DFT results

Q: What does DFT-LDA give for rhombohedral thallium manganese tin chloride Tl2MnSnCl6 (R-3, #148) (remark: not the ground state; doubtful: it includes the strain energy of another functional's geometry)?
A: The enthalpy of formation is -1.2 eV per atom.

Q: What does hybrid DFT (HSE06) give for a neutral native nitrogen interstitial (N_i) in triclinic Ga7N2P3As2 (P1, #1) (28 atoms per supercell)?
A: The calculated maximum bandgap in the neighbourhood of the Fermi energy is 0.585 eV, the calculated energy gap between occupied and unoccupied states is 0.585 eV, the net μ_spin per cell is 1 μ_B and the maximum atom-resolved spin moment is 0.306 μ_B.

Q: What does DFT-LDA give for tetragonal zirconium palladium antimonide Zr2PdSb3 (P-4m2, #115)?
A: The N(E) within ~0.4 eV of EF is 0.546 states/eV per atom.

Task: estimate the DFT (PBEsol) result for the (110) surface of NiSn6Bi (C2/m) (17.1 Å film).
Answer: calculated energy gap 0.0 eV

Task: estimate the DFT (r2SCAN) result for a hafnium-for-yttrium substitution (Hf_Y) in orthorhombic intermetallic YFeIn5 (Pmmm, #47) (1 in every 4 substituted).
Answer: N(E) within ~0.4 eV of EF 0.386 states/eV per atom, net μ_spin per cell 0.003 μ_B and maximum atom-resolved spin moment 2.581 μ_B

Task: estimate the DFT-LDA result for the (110) surface of Rb2PdH2 (I4/mmm) (9.0 Å film).
Answer: electron affinity (EA) 2.3 eV

Task: estimate the DFT (r2SCAN) result for rhombohedral In5Te2Se2S (R3m, #160).
Answer: enthalpy of formation -0.5 eV per atom

Q: What does hybrid DFT (HSE06) give for YRhBi2 (P4/nmm)?
A: The calculated energy gap is 0.0 eV.